{"formula": "CaAuAl", "sg": "Pnma", "case": "neutral Au-on-Ca antisite, 24-atom cell, from the pure elements", "xc": "r2SCAN+SOC", "remark": "doubtful: it includes the strain energy of another functional's geometry", "E_f [eV]": 1.59}
{"formula": "ordered Zr0.625Ti0.375N", "sg": "Cmm2, orthorhombic", "case": "V_N× (site 2 of 4), 32-atom supercell, elemental reference states", "xc": "HSE06 hybrid DFT", "remark": "doubtful: it includes the strain energy of another functional's geometry", "E_f [eV]": 2.83}
{"formula": "MgCd5S6", "sg": "R3", "case": "neutral Cd interstitial, 24-atom cell, from the pure elements", "xc": "DFT (PBEsol)", "E_f [eV]": 2.41}
{"formula": "RuCo2Cu", "sg": "I-4m2", "case": "neutral Cu vacancy, 36-atom cell, from the pure elements", "xc": "r2SCAN+rVV10", "E_f [eV]": 1.68}